Crystal; Case; Functional; Remark; Result
free pair of neutral iron and thallium atoms; lowest electronic state found, unrestricted calculation; scalar-relativistic LDA; unlike r2SCAN's; "net number of unpaired electrons at 1 Å 1; net number of unpaired electrons at 1.2 Å 3; net number of unpaired electrons at 1.6 Å 1"
free pair of neutral neon and platinum atoms; lowest electronic state found, unrestricted calculation; scalar-relativistic r²SCAN; -; "net number of unpaired electrons at 0.25 Å 0.00; net number of unpaired electrons at 0.3 Å 0.00; net number of unpaired electrons at 0.35 Å 0.00; net number of unpaired electrons at 0.4 Å 0.00; net number of unpaired electrons at 0.45 Å 0.00; net number of unpaired electrons at 0.5 Å 0.00"
an isolated pair of neutral Al and P atoms; lowest electronic state found, spin-unrestricted; scalar-relativistic MP2; unlike r2SCAN's; "net number of unpaired electrons at 0.125 Å 2; net number of unpaired electrons at 0.4 Å 2"
free pair of neutral magnesium and ruthenium atoms; lowest electronic state found, unrestricted calculation; scalar-relativistic ωB97M-V; unlike r2SCAN's; "net number of unpaired electrons at 0.2 Å 0.00; net number of unpaired electrons at 0.25 Å 0.00; net number of unpaired electrons at 0.3 Å 0.00; net number of unpaired electrons at 0.7 Å 4; net number of unpaired electrons at 2.4 Å 2"
free pair of neutral phosphorus and technetium atoms; lowest electronic state found, unrestricted calculation; scalar-relativistic MP2; unlike r2SCAN's; "net number of unpaired electrons at 0.9 Å 0.00; net number of unpaired electrons at 1.3 Å 0.00; net number of unpaired electrons at 1.8 Å 0.00; net number of unpaired electrons at 2 Å 0.00"
an isolated pair of neutral Si and Au atoms; lowest electronic state found, spin-unrestricted; scalar-relativistic r²SCAN; -; "net number of unpaired electrons at 0.25 Å 1; net number of unpaired electrons at 0.3 Å 1; net number of unpaired electrons at 0.35 Å 1; net number of unpaired electrons at 0.4 Å 1; net number of unpaired electrons at 0.45 Å 1; net number of unpaired electrons at 0.5 Å 1"
free pair of neutral hydrogen and aluminum atoms; lowest electronic state found, unrestricted calculation; scalar-relativistic r²SCAN; -; "net number of unpaired electrons at 1.2 Å 0.00; net number of unpaired electrons at 1.3 Å 0.00"
free pair of neutral magnesium and tungsten atoms; lowest electronic state found, unrestricted calculation; scalar-relativistic r²SCAN; spin-contaminated, so the true ground state's may differ; "net number of unpaired electrons at 0.6 Å 2; net number of unpaired electrons at 1.4 Å 2; net number of unpaired electrons at 1.5 Å 2; net number of unpaired electrons at 1.6 Å 2"